Simulation summary

In₅AgCa (P4/mmm) by LDA -> density of states N(E) averaged over approximately EF ± 0.2 eV 0.392 states/eV per atom
Pd₂Ta (Immm) by HSE06 (remark: doubtful: the average over energy may be far from the value at the Fermi level itself, and can even change the other way) -> density of states N(E) averaged over approximately EF ± 0.2 eV 0.454 states/eV per atom
BiAgOSe (P4/nmm) by rVV10 -> volume per atom 20 Å³/atom
TiSi3C4 (Pmm2), +1% biaxial strain in the (001) plane by r2SCAN+D3(BJ)-ATM -> static dielectric constant κ 14
SnZn₂SiO₆ (R3), (112̄0) in-plane biaxial strain of +3.6%, no out-of-plane cell relaxation by PBEsol -> static dielectric constant κ 24
Mo₃Nb₂Ta (P4/mmm) by WC -> density of states N(E) averaged over approximately EF ± 0.4 eV 0.742 states/eV per atom
NaBC (P6₃/mmc), +3% (0001) biaxial strain by r²SCAN -> total energy per atom referenced to zero strain 28.48 meV per atom, mean in-plane stress (negative in compression) 15.06 GPa
VFe4AlGe2 (R-3m) by PBEsol -> ΔHf -0.4 eV/atom
In₂S (Cmcm), -4.5% (001) biaxial strain by r²SCAN -> density of states N(E) averaged over approximately EF ± 0.2 eV 0.203 states/eV per atom, total energy per atom referenced to zero strain 47.91 meV per atom, mean in-plane stress (negative in compression) -7.752 GPa
NbGe₂ (Fddd) by r²SCAN -> density of states N(E) averaged over approximately EF ± 0.2 eV 0.342 states/eV per atom
LaYAgZn (F-43m) by AM05 -> ΔHf -0.2 eV/atom
AlNiRuMn (F4̄3m), [001] axis strained uniaxially by +2.25% by PBEsol -> density of states N(E) averaged over approximately EF ± 0.2 eV 0.694 states/eV per atom, mean carrier speed at the Fermi energy 1.585 10⁵ m/s, spin polarisation near the Fermi level 66.86 %, maximum local spin moment 3.111 μB, total energy per atom referenced to zero strain 3.110 meV per atom, axial stress under uniaxial loading (tensile positive) 3.340 GPa